First-principles data

compound, symmetry, functional, result
Al2AuPdTi2, "P-6m2, No. 187", DFT-r2SCAN, Curie transition temperature 115 K; mean-field critical temperature 223 K; Curie–Weiss temperature 223 K
RuMnLaCaO6, "Pc, No. 7", DFT-r2SCAN, Curie transition temperature 295 K; mean-field critical temperature 437 K; spin-wave bandwidth 105 meV; spin wave stiffness parameter D_sw 481 meV Å²
CaCu3Fe2Sb2O12, Pn-3, DFT-r2SCAN, Curie transition temperature 116 K; mean-field critical temperature 159 K; spin-wave bandwidth 110 meV; spin wave stiffness parameter D_sw 155 meV Å²
EuLaNaF6, "P3, No. 143", r²SCAN+U, Curie transition temperature 0.46 K; mean-field critical temperature 0.66 K; Curie–Weiss temperature 0.66 K; spin-wave bandwidth 0.085 meV; spin wave stiffness parameter D_sw 0.20 meV Å²; micromagnetic exchange stiffness 0.00 pJ/m